Calculated properties

With G0W0@r2SCAN, we obtain for ScInS3 in Cmc21 (start: r²SCAN) a least direct gap by G0W0 from r2SCAN of 3.21 eV and an excess of the least direct gap over the band gap by G0W0 from r2SCAN of 0.08 eV.
With HSEsol, we obtain for SnZrSe₄ in Imm2 an energy of formation of -0.95 eV/atom.
Calculations on the (101̄0) surface of Ga₈ZnNi₆ in R3̄ (non-spin-polarized) with r2SCAN yield a surface energy of 1.46 J/m2.
With r2SCAN+rVV10, we obtain for CoSc₂Th in Cmcm a bulk modulus of 66 GPa.
With r2SCAN, we obtain for the (3 1 2) surface of W₂Si in I4/mcm a surface energy of 2.71 J/m2.
Calculations on Rb₂UO₄ (rubidium uranate) in I4/mmm with r2SCAN yield a theoretical least direct gap of 2.20 eV.
Calculations on the (105) surface of Ti2Nb3Mo4 in I4/mmm with r2SCAN yield a surface energy of 2.55 J/m2.
With r2SCAN, we obtain for a neutral zinc monovacancy (V_Zn) in WZn₃N₄ in Pmn2₁ (remark: unsure) a change of the net moment by a vacancy of 0.00 μB.